We ran ωB97X-D3(BJ) on gaseous BH(CO)⁺ (doublet, cation of: carbonylhydridoboron) and found that its B–H distance is 1.172 Å, its B–C distance is 1.476 Å and its bond angle ∠(C–B–H) is 179 degrees.

We ran PBE0-D3(BJ) on gaseous BHMe2 and found that its B-L bond length (L bound through H) is 1.204 Å, its B-L bond length (L bound through C) is 1.557 Å, its q(B) of the central atom, IAO is 0.25 e and its atoms-in-molecules (AIM) charge of the central B atom is 1.98 e.

We ran ωB97X-D3(BJ) on gaseous BHI2⁻ (doublet, anion of: diiodoborane) and found that its B–H distance is 1.197 Å, its center-to-ligand B-I separation is 2.222 Å, its bond angle ∠(H–B–I) is 112 degrees and its I–B–I angle is 113 degrees.

When gaseous BH(PH3) (name: hydrido(phosphine)boron) is calculated with ωB97X-D3(BJ), the center-to-ligand B-H separation is 1.185 Å, the B–P distance is 1.805 Å and the bond angle ∠(H–B–P) is 136 degrees.

When gaseous BHMe (name: hydrido(methyl)boron) is calculated with ωB97X-D3(BJ), the center-to-ligand B-H separation is 1.198 Å, the B–C distance is 1.546 Å and the bond angle ∠(C–B–H) is 128 degrees.

We ran ωB97X-D3(BJ) on gaseous BHF⁺ (singlet, cation of: fluorohydridoboron) and found that its B–H distance is 1.180 Å, its B–F distance is 1.218 Å and its bond angle ∠(F–B–H) is 180 degrees.

When gaseous BH(NEtMe) (name: (ethylmethylamido)hydridoboron) is calculated with ωB97X-D3(BJ), the center-to-ligand B-H separation is 1.202 Å, the B–N distance is 1.377 Å and the bond angle ∠(H–B–N) is 125 degrees.

When MoO2I2 + BH3 → MoH(O)(BH2O)I2 (addition, gas phase) is calculated with ωB97X-D3(BJ), the distance in the product between the formerly bonded B and H atoms is 4.34 Å, the BO_Mayer(B–H) of the broken bond in the product is 0.00, the Mo–H internuclear separation for the product's new bond is 1.66 Å, the Mo–H Mayer bond order in the product (new bond) is 0.88, the B–O internuclear separation for the product's new bond is 1.35 Å and the B–O Mayer bond order in the product (new bond) is 1.11.

When the gas-phase formation of BHCl2 and AlH2Cl from BCl3 and AlH3 via ligand exchange is calculated with ωB97X-D3(BJ), the new B–H bond length in the first product is 1.19 Å, the B-H Mayer BO (bond formed, product 1) is 0.98, the Hirshfeld charge q(B) in the first product is 0.16 e, the newly formed Al–Cl bond distance in product 2 is 2.10 Å, the Al–Cl Mayer bond order in the second product (new bond) is 1.18 and the Hirshfeld partial charge q(Al) in the second product is 0.52 e.

We ran ωB97X-D3(BJ) on the gas-phase ligand exchange BCl3 + SiH2Cl2 → BHCl2 + SiHCl3 and found that its new B–H bond length in the first product is 1.19 Å, its B-H Mayer BO (bond formed, product 1) is 0.98, its Hirshfeld charge q(B) in the first product is 0.16 e, its newly formed Si–Cl bond distance in product 2 is 2.03 Å, its Si–Cl Mayer bond order in the second product (new bond) is 1.22 and its Hirshfeld partial charge q(Si) in the second product is 0.35 e.

We ran ωB97X-D3(BJ) on the gas-phase ligand exchange BCl3 + BH3 → BHCl2 + BH2Cl and found that its new B–H bond length in the first product is 1.19 Å, its B-H Mayer BO (bond formed, product 1) is 0.98 and its Hirshfeld charge q(B) in the first product is 0.16 e.

When gaseous BH2(SMe) is calculated with PBE0-D3(BJ), the B-L bond length (L bound through H) is 1.193 Å, the B-L bond length (L bound through S) is 1.750 Å, the q(B) of the central atom, IAO is -0.23 e and the atoms-in-molecules (AIM) charge of the central B atom is 1.83 e.

We ran PBE0-D3(BJ) on gaseous [BH2(NH2)]2 and found that its B-L bond length (L bound through H) is 1.205 Å, its B-L bond length (L bound through N) is 1.597 Å, its q(B) of the central atom, IAO is -0.07 e, its atoms-in-molecules (AIM) charge of the central B atom is 1.98 e and its separation of the two central atoms is 2.209 Å.

When gaseous BH⁻ (doublet, anion of: boron monohydride) is calculated with ωB97X-D3(BJ) (remark: more diffuse functions might bind the anion more), the B–H distance is 1.258 Å.

When gaseous BHCl (name: chlorohydridoboron) is calculated with ωB97X-D3(BJ), the B–H distance is 1.194 Å, the B–Cl distance is 1.714 Å and the bond angle ∠(Cl–B–H) is 124 degrees.

We ran ωB97X-D3(BJ) on gaseous BH2(NMe2) (name: (dimethylamino)borane) and found that its center-to-ligand B-H separation is 1.199 Å, its B–N distance is 1.388 Å, its H–B–H angle is 122 degrees and its bond angle ∠(H–B–N) is 119 degrees.

When gaseous BH(NMe3)⁺ (doublet, cation of: hydrido(trimethylamine)boron) is calculated with ωB97X-D3(BJ), the center-to-ligand B-H separation is 1.192 Å, the B–N distance is 1.514 Å and the bond angle ∠(H–B–N) is 121 degrees.

We ran r2SCAN meta-GGA on the B-H interstitial pair in Cu (copper) in Fm-3m (supercell size: 108 sites) and found that its B–H distance in the lowest-energy configuration found is 4.37 Å.

We ran PBE0-D3(BJ) on gaseous BH2(iPr) and found that its B-L bond length (L bound through H) is 1.199 Å, its B-L bond length (L bound through C) is 1.546 Å, its q(B) of the central atom, IAO is 0.05 e and its atoms-in-molecules (AIM) charge of the central B atom is 1.92 e.

We ran ωB97X-D3(BJ) on gaseous BHCl2 (name: dichloroborane) and found that its B–H distance is 1.186 Å, its center-to-ligand B-Cl separation is 1.737 Å, its Cl–B–Cl angle is 120 degrees and its bond angle ∠(Cl–B–H) is 120 degrees.

We ran ωB97X-D3(BJ) on the gas-phase addition MoOCl4 + BH3 → MoH(BH2O)Cl4 (remark: a species has a lower, rearranged form) and found that its distance in the product between the formerly bonded B and H atoms is 4.32 Å, its BO_Mayer(B–H) of the broken bond in the product is 0.00, its Mo–H internuclear separation for the product's new bond is 1.62 Å, its Mo–H Mayer bond order in the product (new bond) is 0.84, its B–O internuclear separation for the product's new bond is 1.35 Å and its B–O Mayer bond order in the product (new bond) is 1.10.

We ran ωB97X-D3(BJ) on the reactant complex of the gas-phase ligand exchange MoH2Cp2 + BCl3 → MoHCp2Cl + BHCl2 (spin multiplicity 1) and found that its B-H bond distance (bond that forms during the reaction) is 1.32 Å and its MBO(B–H) for the bond formed during the reaction is 0.50.

We ran PBE0-D3(BJ) on gaseous BH2Et and found that its B-L bond length (L bound through H) is 1.199 Å, its B-L bond length (L bound through C) is 1.548 Å, its q(B) of the central atom, IAO is 0.07 e and its atoms-in-molecules (AIM) charge of the central B atom is 1.93 e.

When gaseous BH2(OH) is calculated with PBE0-D3(BJ), the B-L bond length (L bound through H) is 1.195 Å, the B-L bond length (L bound through O) is 1.348 Å, the q(B) of the central atom, IAO is 0.18 e and the atoms-in-molecules (AIM) charge of the central B atom is 2.06 e.

We ran PBE0-D3(BJ) on gaseous [BH2(NEt2)]2 and found that its B-L bond length (L bound through H) is 1.207 Å, its B-L bond length (L bound through N) is 1.597 Å, its q(B) of the central atom, IAO is -0.11 e, its atoms-in-molecules (AIM) charge of the central B atom is 1.97 e and its separation of the two central atoms is 2.176 Å.

When gaseous BH(OiPr)⁻ (singlet, anion of: hydrido(isopropoxo)boron) is calculated with ωB97X-D3(BJ), the center-to-ligand B-H separation is 1.253 Å, the B–O distance is 1.405 Å and the bond angle ∠(H–B–O) is 104 degrees.

We ran ωB97X-D3(BJ) on gaseous BH3(OMe2) (name: (dimethyl ether)trihydridoboron) and found that its center-to-ligand B-H separation is 1.211 Å, its B–O distance is 1.652 Å, its H–B–H angle is 115 degrees, its smallest H–B–O bond angle is 103 degrees and its largest angle subtended at B by H and O is 104 degrees.

We ran ωB97X-D3(BJ) on gaseous BH(OMe) (name: hydrido(methoxo)boron) and found that its center-to-ligand B-H separation is 1.202 Å, its B–O distance is 1.328 Å and its bond angle ∠(H–B–O) is 121 degrees.

When the first-order saddle point on the gas-phase addition pathway from MoO2I2 + BH3 to MoH(O)(BH2O)I2 (spin multiplicity 1, reaction step 2/2) is calculated with ωB97X-D3(BJ), the boron–hydrogen distance for the bond that the reaction cleaves is 2.33 Å, the MBO(B–H) for the bond broken during the reaction is 0.04, the Mo-H bond distance (bond that forms during the reaction) is 1.68 Å, the MBO(Mo–H) for the bond formed during the reaction is 0.87, the B-O bond distance (bond that forms during the reaction) is 1.38 Å and the MBO(B–O) for the bond formed during the reaction is 1.06.

We ran ωB97X-D3(BJ) on gaseous BH(NH2)2⁺ (doublet, cation of: diaminoborane) and found that its center-to-ligand B-H separation is 1.181 Å, its center-to-ligand B-N separation is 1.427 Å, its bond angle ∠(H–B–N) is 123 degrees and its N–B–N angle is 115 degrees.

When gaseous BH3(NHMe2) (name: (dimethylamine)trihydridoboron) is calculated with ωB97X-D3(BJ), the center-to-ligand B-H separation is 1.219 Å, the B–N distance is 1.639 Å, the H–B–H angle is 113 degrees and the bond angle ∠(H–B–N) is 105 degrees.

When gaseous BH2(NCO) (name: (isocyanato)borane) is calculated with ωB97X-D3(BJ), the center-to-ligand B-H separation is 1.193 Å, the B–N distance is 1.417 Å, the H–B–H angle is 122 degrees, the smallest H–B–N bond angle is 118 degrees and the largest angle subtended at B by H and N is 119 degrees.